Calculated properties

formula	space group	case	theory	remark	distance from the In atom to its nearest neighbour, Si (charge +1) [Å]	displacement of the In atom from the lattice site (charge +1) [Å]
zinc-blende GeSi	F-43m	In on Ge's site	HSE	this charge state isn't settled	2.48	0.05